According to r2SCAN, Ti₃Rh₆FeCo₂ (space group No. 12) (remark: not the ground state; doubtful: it relaxed to a cell whose proportions differ from the given one's by over 8%) has a formation energy from the elements of -0.6 eV per atom.
According to MACE-MPA-0 (machine-learned potential), Y4CSeS2 (space group P2/m) has an arithmetic mean of the Voigt and Reuss shear moduli of 58.80 GPa, an E_Hill of 144.9 GPa and a Poisson's ratio (Hill) of 0.232.